Simulation summary

r2SCAN+rVV10 on rev-vdW-DF2 geometries gives an ordered monolayer of the carboxylic acid C7H5F9O2 (R-COOH → RCOO* + H*, R = 1H,1H,2H,2H-perfluorohexyl, H* on a surface anion) on bare AlN(101̄0) surface (2.59 molecules/nm², 2 per cell) (remark: not checked against measurements) an average reaction energy per adsorbate (uncoated surface and gas as reference, negative = favourable) of -5.38 eV.
a mean-field microkinetic model on RPBE//rev-vdW-DF2 (worse than guessing on published processes) gives plasma-free ALD of Mo metal on Mo(110) by successive pulses of Mo(C₆H₆)₂, O₃ and H₂ (doses: 10 Pa for 2 s then 100 Pa for 10 s then 100 Pa for 10 s, with 5 s purges) (remark: this model missed its lab check; the model has no sink for the precursor's carbon, so any that stays limits growth; saturation is unsure, as dense layers rebuild the surface; no growth of Mo, with solid Mo4O11 favoured; that may be false, as this functional puts deposition too far uphill; the lack of growth may be false, as a ligand can't leave in the model) a net Mo growth per cycle at 100 °C of 0.00 atoms/nm².
PBEsol ΔSCF on r2SCAN+rVV10 geometries predicts that a surface Hf atom (bonded to 6 O, and to O of the adsorbate; 1.3 Å below the adsorbate-free surface's top heavy atom) beside reacted SiMe3(OH) (split into C3H9OSi (on Hf) and H (on O)) on bare monoclinic HfO2(-111) (coverage 0.76 per nm²) (remark: its lab check passed, but had no case like this; other products may be lower; less sure for a transition metal in a compound) has a Hf 4f7/2 binding energy shift relative to the substrate peak of -0.26 eV.
r2SCAN on HSE06 geometries gives a vacancy of O next to a vacancy of Si in ZrSiO4 [I41/amd] (charge -1, spin 1/2, about C1 symmetry, nucleus: Zr with 8 O at 1.92 to 2.38 Å, 4.51 Å from the atom with the most spin) (remark: this charge is never the stable one; the isotropic part is numerically unsure by about 3 MHz; the isotropic part lacks core polarization; in a test radical the isotropic part was over 25% off the all-electron value) a ⁹¹Zr Fermi contact term A_iso of -5.78 MHz.
DD-r2SCAN gives a platinum-on-titanium substitution in rutile TiO₂ [P4₂/mnm] (spin-polarized, total moment 0 μB at charge state 0 and 1 μB at charge state -1) (remark: depends on the cell's size; from an extrapolated curve; such values missed their lab check) a Franck–Condon energy EFC in final charge state -1, from the ground-state geometry of initial charge state 0 of 0.55 eV and a Huang-Rhys parameter for charge state -1, from the relaxed geometry of charge state 0 of 13.
hybrid DFT (HSE06) gives substitutional mercury in Ge (at the measured lattice, charge -1, spin 1/2, about Cs symmetry, nucleus: Ge with 3 Ge at 2.42 to 2.45 Å and 1 Hg at 2.51 Å, 4.1 Å from the atom with the most spin, mean of 2 alike) (remark: probably depends on the cell's size; sensitive to the k-mesh; the isotropic part lacks core polarization) a smallest-magnitude principal value of the ⁷³Ge hyperfine tensor of -2.76 MHz, a ⁷³Ge A-tensor principal component (second largest in magnitude) of -3.14 MHz and a principal component of A(⁷³Ge) with the largest absolute value of -10.3 MHz.
PBEsol ΔSCF on r2SCAN geometries predicts that a pair made of an oxygen-site vacancy and a germanium-on-yttrium substitution in cubic Y₂O₃ (charge +1, on the Y site with 6 O at 2.25 to 2.33 Å, atom: Y with 5 O at 2.19 to 2.28 Å, 2.4 Å from the defect) (remark: such values missed their lab check, which had only other elements) has an Y 3d BE shift referenced to the same crystallographic site in the pristine host of 0.44 eV and an Y 3d core-level binding energy shift relative to the average over Y sites in the perfect crystal of 0.41 eV.
HSE06 (relaxed in HSE06) predicts that Cl_i in a-Ga-Zn-O (Ga:Zn = 1:5) (at a site where it rests at charge -1 as a chloride ion, with Cl bonded to Zn at 2.33 Å, Zn at 2.54 Å, Zn at 2.66 Å, Zn at 2.82 Å, Fermi level at the conduction band minimum, against ½Cl2) (remark: a learned potential made the glass; not checked against measurements; one site in one model; includes a lasting rearrangement of the glass) has an E_f (q = -1) of -1.19 eV.